HSE06 run on Ba2RuFeO6 [I4/mmm] finished: largest spin moment on one atom = 4.171 μB
r2SCAN run on Cr3B4 [Immm] finished: density of states within about 0.2 eV of the Fermi level = 0.595 states/eV per atom
rVV10 run on C6Cl4Te6Ru2 [C2/m], P = 2 GPa finished: hole mass (harmonic mean over directions) = 1.159 m_e
LDA run on CoNi3Cu4 [Cmm2] finished: net magnetic moment = 0.31 μB/atom
MS0 run on GeTeS4 [P2/m], cell parameters taken from SnTeS4 finished: calculated band gap = 0.22 eV
r2SCAN run on PdAu [Imma] finished: formation energy = -0.08 eV/atom
HISS run on PuAl3 [R-3m] (remark: not the ground state) finished: density of states within about 0.4 eV of the Fermi level = 0.267 states/eV per atom, spin polarisation near the Fermi level = -10.70 %, largest spin moment on one atom = 4.779 μB
r2SCAN run on FeRh2Te4 [P-1] finished: density of states within about 0.4 eV of the Fermi level = 0.476 states/eV per atom, largest spin moment on one atom = 3.100 μB
PBEsol run on Ga2Al2P3Sb [R3m] finished: formation energy = -0.31 eV/atom
PET-OMat-S (machine-learned potential) run on Ba6Zn2GaIn3 [Immm] (remark: without LO-TO splitting) finished: highest zone-center phonon frequency = 88 cm-1
MN15 run on NaCaLuH6 [P-6], under biaxial strain of +1.6% in the (11-20) plane finished: calculated smallest direct gap = 6.499 eV
PET-MAD-S 1.6 (machine-learned potential) run on FrK2Cu3Sb2 [R-3m] finished: shear modulus (Hill average) = 10.57 GPa, Young's modulus (Hill average) = 27.35 GPa, elastic constant C11 = 33.83 GPa, elastic constant C12 = 15.58 GPa, elastic constant C13 = 16.74 GPa, elastic constant C33 = 32.59 GPa